PBEsol run on Y2GaTe in R-3m finished: Debye temperature derived from elastic moduli = 253.2 K
PBEsol run on Cd3Be3S2Se4 in No. 156 finished: Debye temperature derived from elastic moduli = 270.6 K